Simulation summary

Q: What does r²SCAN+rVV10 give for trigonal GST225?
A: The density is 6.27 g/cm³, the energy above competing phases is 18 meV/atom, the cohesive energy is 2.99 eV/atom and the states at Fermi level is 0.06 per eV per atom.
In the lab, it shows a density of 6.441 g/cm³ (trigonal, X-ray density).

Q: What does mBJ give for tetragonal AuCsI₃ perovskite?
A: The calculated excess of the least direct gap over the band gap in mBJ is 0.04 eV.